With r2SCAN meta-GGA, we obtain for Cu3MnSe2S2 in Cmm2 a bandgap pressure coefficient α_P of -88.6 meV/GPa, a theoretical hydrostatic deformation potential of the gap (dE_g/dlnV) of 3.57 eV, a theoretical dE_g^dir/d ln V of 3.07 eV, a logarithmic volume derivative of the magnetic moment of -0.12 and a hydrostatic bulk modulus of 40.3 GPa.